First-principles data

Formula; Space group; Functional; Result
Ta3ZrCa4N8; R-3m; r²SCAN; mean atomic volume 12 Å3/atom
CuPt2Mg3; Cmmm; r²SCAN; B_0 111 GPa